With LAK on r2SCAN geometries, we obtain for an O atom (bonded to 1 In, 1 Ga and 2 Zn; to 1 Ga and 2 Zn without the defect; 2.64 Å from the defect) at an O vacancy holding two H (charge 0; as two H on metals; the missing O was bonded to 3 In and 1 Zn; nearest metals Zn at 1.9 Å, In at 2.2 Å, In at 2.2 Å, In at 2.3 Å and Zn at 3.0 Å) in glassy InGaZnO4 (remark: such values missed their lab check; a learned potential made the glass) a C_Q(¹⁷O) of -1.49 MHz.